DFT results

compound; space group; theory; result
Sr2OsO6; P-3; SevenNet-l3i5+D3(BJ) (machine-learned potential); V/N 13.0 A^3/atom
Pt6Te3Se; R3; rev-vdW-DF2; formation energy -0.14 eV/atom
SrBi2HfO6; R3; HISS; V/N 16.1 A^3/atom
Ga4Al3PAs6; R3m; PBEsol; formation energy -0.38 eV/atom